Simulation summary

According to hybrid DFT (HSE06), C on Si's site next to interstitial Cu in alpha-quartz SiO2 (P3221) (charge +2, spin 1/2, about C1 symmetry, nucleus: Cu with 3 O at 1.80 to 2.14 Å and 1 Si at 2.61 Å, part of the defect and with the most spin) (remark: transition-metal guests' couplings missed their lab check; the orbital term is left out, and may be large) has an axial ⁶³Cu hyperfine coupling b (A∥ = a + 2b) of 269 MHz. According to r2SCAN on HSE06 geometries, a Cu-for-Ti substitution in anatase titanium dioxide (I4_1/amd, tetragonal) (charge -1, spin 1, about D2d symmetry, nucleus: Cu with 6 O at 1.96 to 1.99 Å, part of the defect and with the most spin) (remark: transition-metal guests' couplings missed their lab check; the orbital term is left out, and may be large) has an axial ⁶³Cu hyperfine coupling b (A∥ = a + 2b) of -3.53 MHz. According to DD-PBE0 on HSE06 geometries, substitutional Cu in diamond (carbon) (charge -2, spin 1/2, about Cs symmetry, nucleus: Cu with 6 C at 1.78 to 2.49 Å, part of the defect and with the most spin) (remark: transition-metal guests' couplings missed their lab check; the orbital term is left out, and may be large) has an axial ⁶³Cu hyperfine coupling b (A∥ = a + 2b) of 194 MHz.